Simulation summary

SiHCl3/(CH3)3CN-covered tetragonal MoSi2(112) (Si-terminated, 2.4 (CH3)3CN/nm²), slab area 1.65 × 10⁻¹⁴ cm² per cell | r2SCAN+rVV10//rev-vdW-DF2 (remark: the same calculation in rev-vdW-DF2 missed its lab check on clean surfaces; the clean surface's cell may differ in width) | change in adsorption energy relative to the clean surface (positive = weaker binding) 0.04 eV
Ni2Al3 (P-3m1), Zr migration by the vacancy mechanism, on Ni's site, paired with a vacancy of Ni | optB86b-vdW on r2SCAN geometries (remark: the same calculation in r2SCAN missed its lab check; an upper bound) | Q at fixed vacancy concentration 1.81 eV
cubic yttria, calcium substituting for yttrium adjacent to silicon substituting for yttrium, charge state 0, C1 symmetry | DFT-r2SCAN | average distance between the defect Si atom and 4 neighboring O atoms 1.685 Å | total spin magnetic moment 0 Bohr magnetons
corundum (aluminum oxide), germanium substituting for aluminum adjacent to silicon substituting for aluminum, charge +1, spin 1/2, about C1 symmetry, nucleus: O with 3 Al at 1.85 to 1.97 Å and 1 Ge at 1.94 Å, 1.94 Å from the atom with the most spin | r2SCAN on HSE06 geometries (remark: this charge is never the stable one; the sign means little, as η is near 1) | C_Q(¹⁷O) 2.47 MHz
β-Si3N4(0001) with NH2 and NH coverages of 6.0 and 6.0 nm⁻², band of the C-C stretch of CH2 bonded to two C (mixed with the bend of CH bonded to two C and Ru; C-C stretch of CH bonded to two C and Ru; one mode per cell) at the reacting site after the step Ru(chd)(CO)3 → Ru(chd)(CO)2* + CO (chd = 1,3-cyclohexadiene), computational cell 1.5 nm² in area | rev-vdW-DF2 (remark: not checked against measurements; the product may have lower forms) | infrared intensity per cell for polarization perpendicular to the surface 0.1 km/mol
SiC (silicon carbide) (P63mc, No. 186), Si-site Ge at the Si-core 90° partial (Shockley type, basal plane), 4H polytype, Burgers vector 1/3⟨1-100⟩, line along ⟨11-20⟩, glide plane (0001), core structure: glide set, with the double-period reconstruction, one defect per 12.3 Å of line | HSE06 on r2SCAN geometries (remark: the same calculation in r2SCAN missed its lab check in Si) | E_b to the dislocation (E_b > 0 attractive), E_F − E_VBM = 0.6 eV 0.27 eV | E_b to the dislocation (E_b > 0 attractive), E_F − E_VBM = 2.91 eV 0.26 eV
reaction Hf(N(CH3)2)4(g) + SiH3CH3(g) → HfSi(s) + 4 CH3NCH2(g) + 3 H2(g) + CH4(g) | RPBE//rev-vdW-DF2 (remark: this method missed its lab check, putting depositions too far uphill) | reaction energy (electronic) 3.86 eV | free energy of reaction, ΔG_r, at 200 °C and a partial pressure of 1 bar for each gas -0.55 eV | free energy of reaction, ΔG_r, at 300 °C and a partial pressure of 1 bar for each gas -1.34 eV | free energy of reaction, ΔG_r, at 400 °C and a partial pressure of 1 bar for each gas -2.12 eV
Ru(0001), with a full layer of H in fcc hollows, N atom (in C8H23N2Si; bonded to 2 C and Si) of reacted SiH2(NEt2)2 (turned into C8H23N2Si (with H from the slab, on Ru)), coverage 0.63 per nm² | RPBE ΔSCF on r2SCAN+rVV10 geometries (remark: not checked against measurements; other products may be lower) | core-level N 1s binding-energy shift (relative to N bonded to 2 C and Si in gaseous SiH2(NEt2)2, after adding the adsorbate-free surface's work function) -0.11 eV
gaseous SnMe2(SiH3), name: dimethyl(silyl)tin | binary-encounter-Bethe (BEB) theory on G0W0 levels//ωB97X-D3(BJ) (remark: not checked against measurements) | ionization rate constant K_iz for Maxwellian electrons at T_e = 2 eV 9.1e-16 m³/s | ionization rate constant K_iz for Maxwellian electrons at T_e = 3 eV 5.7e-15 m³/s | ionization rate constant K_iz for Maxwellian electrons at T_e = 5 eV 3e-14 m³/s | ionization rate constant K_iz for Maxwellian electrons at T_e = 10 eV 1.4e-13 m³/s
Al4Sb3As (P-43m, No. 215), gold substituting for aluminum, ordered phase of the alloy | r2SCAN+rVV10 with HSE06 band edges (remark: a charge may not be stable) | most positive thermodynamically stable charge state 1 e
bare θ-TaN(0001), ending in Ta, surface Ta atom (bonded to H and 3 N, and to O of the adsorbate; level with the adsorbate-free surface's top heavy atom; one of 2 alike) beside reacted EtOH (split into C2H5O (on Ta) and H (on Ta)), adsorbate coverage of 1.12 per nm² | PBEsol ΔSCF on r2SCAN+rVV10 geometries (remark: its lab check passed, but had no case like this; the surface is metastable, as it has a lower form; other products may be lower) | tantalum 4f7/2 core-electron binding energy shift (ΔCEBE) from the same level in the substrate -0.30 eV
molybdenum interstitial in hydrogenated SiCN glass, 21 at.% hydrogen, charge: +1, configurational average over supercells | DFT-r2SCAN (remark: the glass is a bond-switching model; the guest binds to a flaw of the glass in some cells) | QTAIM charge of Mo at the start of migration 1.11 e | initial-state total magnetic moment for migration 1 Bohr magnetons | nearest-neighbor distance of Mo in the initial state of migration 1.87 Å | strain energy of the amorphous host at the initial state of the hop 3.43 eV